Computed values

| crystal | space group | case | theory | remark | overall reaction energy per removed atom [eV] |
|---|---|---|---|---|---|
| fluorinated (-111) surface of monoclinic ZrO2 with 18.0 F atoms per nm² | - | reaction Zr* + 4 F* + 4 Hacac(g) → Zr vacancy + Zr(acac)4(g) + 4 HF(g) at a top Zr atom (originally bonded to 6 F; already out on the surface, 6.4 Å from its lattice site), after surface restructuring, in a cell of 1.33 nm² | rev-vdW-DF2//r²SCAN+rVV10 | r2SCAN+rVV10 missed its lab check on which materials etch; the surface has many rebuilt forms, and lower ones may exist; the surface is metastable, as it has a lower form | 2.45 |
| bulk SnF4 | I4/mmm | etch reaction SnF4(s) + 4 HBr(g) → SnBr4(g) + 4 HF(g) | ωB97M-V//r²SCAN+rVV10 | only r2SCAN+rVV10 has a lab check's verdict | -0.29 |